[r2SCAN] Ce₂OsPt₃Si₄ [#115]: states at the Fermi level = 0.45 per eV per atom
[r2SCAN] Cu₃SbSe₄ [#31]: states at the Fermi level = 0.25 per eV per atom
[r2SCAN] Mg2Pt3Ga5 [Cmc21]: states at the Fermi level = 0.43 per eV per atom
[r2SCAN+rVV10] Sb₈Se₉ [#166]: states at the Fermi level = 0.025 per eV per atom
[r2SCAN] Ba₃AgSb₂O₉ [#164]: states at the Fermi level = 0.079 per eV per atom
[r2SCAN] tetragonal Nb₄N₃: states at the Fermi level = 0.35 per eV per atom
[r2SCAN] Ru₂HfIn [#225]: states at the Fermi level = 0.95 per eV per atom
[r2SCAN] Au₄Zn₂Sn₃ [#12]: states at the Fermi level = 0.33 per eV per atom
[r2SCAN] Sr₂Ag₃In₄Ga [#115]: states at the Fermi level = 0.42 per eV per atom
[r2SCAN] Ba₅PdAu₂O [#36]: states at the Fermi level = 0.43 per eV per atom
[r2SCAN] Ag₆CuS₄ [#5]: states at the Fermi level = 0.39 per eV per atom
[r2SCAN] Fe₃Rh₄Zn [#47]: states at the Fermi level = 0.30 per eV per atom
[r2SCAN] Y₂MnCo₃Ge₄ [#115]: states at the Fermi level = 0.53 per eV per atom
[r2SCAN] Sc₃Ni₅Ga₆ [#59]: states at the Fermi level = 0.55 per eV per atom
[r2SCAN] Sc₄PSe₃ [#65]: states at the Fermi level = 0.47 per eV per atom
[r2SCAN] Na2Zn3SnAs4 [Cm]: states at the Fermi level = 0.007 per eV per atom
[r2SCAN] ordered Mg₂In₀.₅Ga₂.₅ [#123]: states at the Fermi level = 0.34 per eV per atom
[r2SCAN+rVV10] Y₅Bi₂Sb₂ [#64]: states at the Fermi level = 0.52 per eV per atom
[r2SCAN+rVV10] Tl₄Sc₃PaTe₈ [#166]: states at the Fermi level = 0.22 per eV per atom
[r2SCAN] CaPd₂Cu₃ [#191]: states at the Fermi level = 0.30 per eV per atom
[r2SCAN] SrSbS3 [Pnma]: states at the Fermi level = 0.25 per eV per atom
[r2SCAN] Hf₂IrIn [#123]: states at the Fermi level = 0.58 per eV per atom
[r2SCAN] Li₃Pd₄Ge [#139]: states at the Fermi level = 0.28 per eV per atom
[r2SCAN] Hf₃Cu₂Al₇ [#166]: states at the Fermi level = 0.39 per eV per atom